When ScMgSe2I (I-4m2, no. 119) (at 1.5 GPa) is calculated with r2SCAN, the volume is 29 Å³/atom. We ran LDA on ordered PdGe0.25Si0.75 (Pm, no. 6) and found that its volume is 15 Å³/atom. When GeC3Si6 (Cm, no. 8) (biaxial ε_∥ = +1%, (001) plane) is calculated with PBEsol, the volume is 14 Å³/atom. When Co2Fe3 (P4/mmm, no. 123) is calculated with EAM (force field), the volume is 11 Å³/atom.